Simulation summary

Task: estimate the r²SCAN+rVV10 result for the 2D heterostructure WTeSe/WSeTe.
Answer: Eb 17.8 meV Å⁻², d_int 3.72 angstrom and interface dipole energy 0.0945 eV

Task: estimate the a dielectric-dependent hybrid + spin-orbit coupling result for the junction between β-Al1.5In0.25Ga0.25O3 and β-AlGaO3, (001) orientation, at the in-plane lattice constant of β-AlGaO3 (remark: this method failed a lab check: barrier for holes).
Answer: band offset VBM(β-Al1.5In0.25Ga0.25O3) − VBM(β-AlGaO3) -0.0960 eV

Q: What does r²SCAN+rVV10 give for Pm-3m Ni3Si(111) on P63/mmc MoSe2(0001)?
A: The shortest interfacial contact distance is 2.40 angstrom and the interface dipole potential is 0.495 eV.

Q: What does r²SCAN+rVV10 give for Mg(0001) grown on Nb3B4(101), fit 4?
A: The interfacial work of separation is 2.85 J/m², the shortest interfacial contact distance is 2.43 angstrom and the V_CPD is -0.839 eV.

Q: What does r²SCAN+rVV10 give for WSi2(001) grown on MnO(100)?
A: The shortest interfacial contact distance is 1.81 angstrom and the interface dipole potential is 2.81 eV.

Task: estimate the r²SCAN+rVV10 result for MgO(100) grown on CaO2H2(0001).
Answer: interfacial work of separation 0.741 J/m², shortest interfacial contact distance 1.57 angstrom and interface dipole potential 1.16 eV

Task: estimate the r²SCAN+rVV10 result for MgGeP2(001) grown on KZnF3(100).
Answer: interfacial work of separation 1.09 J/m², shortest interfacial contact distance 1.92 angstrom and interface dipole potential 0.366 eV

Q: What does r²SCAN+rVV10 give for Mo(110) grown on Tl(10-11)?
A: The interfacial work of separation is 2.27 J/m², the shortest interfacial contact distance is 2.92 angstrom and the V_CPD is 1.03 eV.

Task: estimate the r²SCAN+rVV10 result for TiAl(101) grown on ScNbO4(010) (remark: this method failed a lab check: work of separation).
Answer: interfacial work of separation 1.81 J/m²

Q: What does r²SCAN+rVV10 give for monolayer ZrNCl on Ru(0001)?
A: The unrelaxed interfacial cleavage energy is 0.560 J/m², the interlayer spacing at the contact is 2.65 angstrom, the contact work function is 5.11 eV and the vacuum level (VL) shift due to the added sheet is -0.457 eV.

Q: What does r2SCAN meta-GGA give for a (110) slab of D03-ordered AlFe3?
A: The surface energy σ is 2.1 J/m².

Task: estimate the r²SCAN+rVV10 with HSE06 band edges result for LaFeO3(110) on a MoSe2(0001) substrate.
Answer: band offset VBM(LaFeO3) − VBM(MoSe2) -0.764 eV and band offset CBM(LaFeO3) − CBM(MoSe2) 1.49 eV